compound & case & functional & remark & enthalpy at 298 K relative to the separated reactants [kJ/mol] \\
\hline
reactant complex (RC) for the ligand-exchange reaction In(CH$_{3}$)F$_{2}$ + Al(CH$_{3}$)$_{3}$ → In(CH$_{3}$)$_{2}$F + Al(CH$_{3}$)$_{2}$F in the gas phase & singlet spin state & r2SCAN-D4//ωB97X-D3(BJ) & not checked against measurements & -34.8 \\
product adduct in the gas-phase ligand-exchange reaction of WCl$_{5}$ with GeH$_{4}$ to give WHCl$_{4}$ and GeH$_{3}$Cl & spin-1/2 state & PW6B95-D3(BJ)//ωB97X-D3(BJ) & not checked against measurements; strong spin-orbit coupling is left out & -4.8 \\
intermediate species in the vapor-phase ligand exchange of W(CH$_{3}$)$_{3}$Br$_{2}$ with Al(CH$_{3}$)$_{3}$ producing W(CH$_{3}$)$_{4}$Br and Al(CH$_{3}$)$_{2}$Br & doublet, old and new bonds both present & PBE0-D3(BJ)//ωB97X-D3(BJ) (ωB97X-V for some structures) & not checked against measurements; strong spin-orbit coupling is left out & -29.3 \\
pre-reaction complex of the gas-phase oxidative addition RhCl₃ + H₂S → RhH(SH)Cl₃ & singlet & ωB97M-V//ωB97X-D3(BJ) & not checked against measurements; a ground state's spin is unsure & -104.6 \\
the reactant complex of the gas-phase ligand exchange NbH3Cp2 + AlCl3 → NbH2Cp2Cl + AlHCl2 & singlet & PBE0-D3(BJ)//ωB97X-D3(BJ) & not checked against measurements & -136.0 \\
reactant complex of the gas-phase protolysis Hf(N(CH3)2)3Cp + HCOOH → Hf(N(CH3)2)2(HCOO)Cp + HN(CH3)2 & singlet spin state & PBE0-D3(BJ)//ωB97X-D3(BJ) & not checked against measurements & -56.6 \\
product complex of the gas-phase ligand exchange Mo(CH2CHCH2)Cp(CO)2 + TiCl4 → MoCpCl(CO)2 + Ti(CH2CHCH2)Cl3 & singlet spin state & PW6B95-D3(BJ)//ωB97X-D3(BJ) & not checked against measurements & 27.1 \\
the reactant complex of the gas-phase protolysis InF3 + CH3SH → In(CH3S)F2 + HF & singlet & ωB97M-V//ωB97X-D3(BJ) & not checked against measurements & -103.8 \\